Simulation summary

[PBE+D3(BJ)] monoclinic Al1 As2 I2 Ta1 [Pm], 1 GPa: computed Eg = 0.2 eV
[HSE06@PBE] monoclinic Ge1 O4 Si1 [P2_1], -0.5% biaxial strain parallel to (001): computed Eg = 6.1 eV